Computed values

Compound & System & Functional & Remark & Result \\
\hline
gaseous SnH(NH2)2 & name: diamidohydridotin & ωB97X-D3(BJ) & - & energy of zero-point vibrations 1.537 eV; lowest normal-mode frequency (harmonic) 121 cm⁻¹; harmonic wavenumber of the highest-frequency mode 3654 cm⁻¹ \\
gaseous Al(hfac)⁺ & doublet, cation of: (hexafluoroacetylacetonato)aluminium & ωB97X-D3(BJ) & - & energy of zero-point vibrations 1.886 eV \\
gaseous SiH2(NEtMe) & name: (ethylmethylamido)dihydridosilicon & ωB97X-D3(BJ) & - & energy of zero-point vibrations 3.464 eV \\
gaseous SnOI2⁻ & doublet, anion of: diiodooxotin & ωB97X-D3(BJ) & - & energy of zero-point vibrations 0.080 eV \\
gaseous W(N2)⁻ & quartet, anion of: (dinitrogen)tungsten & ωB97X-D3(BJ) & a ground state's spin is unsure & energy of zero-point vibrations 0.184 eV \\
gaseous Si(OMe)(OEt) & name: ethoxo(methoxo)silicon & ωB97X-D3(BJ) & - & energy of zero-point vibrations 3.114 eV \\
gaseous SnCl2(OtBu)⁺ & singlet, cation of: (tert-butoxo)dichlorotin & ωB97X-D3(BJ) & the ion is at best metastable & energy of zero-point vibrations 3.508 eV \\
gaseous Lu(OH) & name: hydroxolutetium & ωB97X-D3(BJ) & - & energy of zero-point vibrations 0.327 eV \\
gaseous MoO(NH2)2⁺ & doublet, cation of: diamidooxomolybdenum & ωB97X-D3(BJ) & - & energy of zero-point vibrations 1.503 eV; lowest normal-mode frequency (harmonic) 70 cm⁻¹; harmonic wavenumber of the highest-frequency mode 3594 cm⁻¹ \\
gaseous IrOCl⁻ & doublet, anion of: chlorooxoiridium & ωB97X-D3(BJ) & a ground state's spin is unsure & energy of zero-point vibrations 0.088 eV \\
gaseous ZrF(OH)2⁻ & singlet, anion of: fluorodihydroxozirconium & ωB97X-D3(BJ) & - & energy of zero-point vibrations 0.681 eV; lowest normal-mode frequency (harmonic) 87 cm⁻¹; harmonic wavenumber of the highest-frequency mode 4002 cm⁻¹ \\
gaseous ZrCpCl⁺ & doublet, cation of: chloro(cyclopentadienyl)zirconium & ωB97X-D3(BJ) & - & energy of zero-point vibrations 2.324 eV \\
gaseous SiH(NMe2) & name: (dimethylamido)hydridosilicon & ωB97X-D3(BJ) & - & energy of zero-point vibrations 2.483 eV \\
gaseous SrCp⁺ & singlet, cation of: (cyclopentadienyl)strontium & ωB97X-D3(BJ) & - & energy of zero-point vibrations 2.288 eV \\
gaseous Rh(acac)(cod)⁺ & doublet, cation of: (acetylacetonato)(1,5-cyclooctadiene)rhodium & ωB97X-D3(BJ) & - & energy of zero-point vibrations 8.170 eV \\
gaseous SiCl2(OEt) & name: dichloro(ethoxo)silicon & ωB97X-D3(BJ) & - & energy of zero-point vibrations 2.047 eV \\
gaseous Rh(thd)⁻ & doublet, anion of: (2,2,6,6-tetramethyl-3,5-heptanedionato)rhodium & ωB97X-D3(BJ) & a ground state's spin is unsure & energy of zero-point vibrations 7.679 eV \\
gaseous GeHBr⁻ & doublet, anion of: bromogermylene & ωB97X-D3(BJ) & - & energy of zero-point vibrations 0.165 eV \\
gaseous Mo(cod) & name: (1,5-cyclooctadiene)molybdenum & ωB97X-D3(BJ) & - & energy of zero-point vibrations 4.924 eV \\
gaseous Ru(EtCp)Et(CO)2⁻ & doublet, anion of: dicarbonyl(ethyl)(ethylcyclopentadienyl)ruthenium & ωB97X-D3(BJ) & - & energy of zero-point vibrations 6.027 eV \\
gaseous OsF & name: osmium monofluoride & ωB97X-D3(BJ) & - & energy of zero-point vibrations 0.042 eV; ωe 683 cm⁻¹ \\
gaseous ZnCl2(OMe2)⁻ & doublet, in loosely held pieces, anion of: dichloro(dimethyl ether)zinc & ωB97X-D3(BJ) & - & energy of zero-point vibrations 2.250 eV \\
gaseous CuCp(NCMe) & name: (acetonitrile)(cyclopentadienyl)copper & ωB97X-D3(BJ) & - & energy of zero-point vibrations 3.555 eV \\
gaseous TiCl & name: titanium monochloride & ωB97X-D3(BJ) & - & energy of zero-point vibrations 0.025 eV; ωe 407 cm⁻¹ \\